Simulation summary

With DFT-r2SCAN, we obtain for Zr at the fcc Cu Σ19(331)[1-10] symmetric tilt grain boundary (solute at its minimum-energy site, area per solute 1.11 nm²) a shortest Zr-Cu distance from the solute of 2.48 Å, a Bader charge of the Zr solute of 1.60 e and a Voronoi volume of the Zr solute of 14.8 Å³.